ordered In<sub>0.5</sub>Ga<sub>0.5</sub>S (P-6m2, hexagonal), cell parameters taken from InGaSe<sub>2</sub> by RPBE => computed VBM–CBM gap 0.67 eV
ordered Mg<sub>0.5</sub>Cd<sub>0.5</sub>GeO<sub>2</sub> (R3m, rhombohedral) by DFT-PBEsol => volume per atom 13.9 A^3/atom
ordered CdS<sub>0.25</sub>Se<sub>0.25</sub>Te<sub>0.5</sub> (Pm, monoclinic) by PET-MAD-S 1.6 (machine-learned potential) => heat of formation -0.65 eV atom⁻¹
GeBiSbTe4 (R3m), -1.2% uniaxial strain along [1-100] by DFT (LDA) => strain energy E<sub>s</sub> 0.786 meV per atom, σ (uniaxial, tension positive) -0.696 GPa
Ge<sub>3</sub>N<sub>8</sub>Zr<sub>3</sub> (Imm2, orthorhombic), +1% strain applied along the [001] axis by HSE06@PBE => computed E<sub>g</sub> (direct) 2.129 eV
AlAs<sub>2</sub>Ga<sub>4</sub>InP<sub>4</sub> (Cm, monoclinic), ε<sub>biax</sub> = +1% in the (100) plane by MACE-MPA-0 (machine-learned potential) => volume per atom 23.0 A^3/atom
HfGeSi (C2/c) by WC => average DOS within approximately ±0.2 eV of the Fermi level 0.310 states/eV per atom
SnSi2O6 (C2) by WC => hole conductivity effective mass (directional harmonic mean) 2.761 m_0